Q: What does DD-RSH-CAM give for vanadium incorporated on the Sb sublattice in orthorhombic Sb2Se3 (at the 4c position, 5 × Se at ⟨d⟩ = 2.84 Å) (remark: this method missed its lab check on levels)?
A: The free-to-bound emission linewidth at room temperature (electron capture in charge state 0) is 0.37 eV.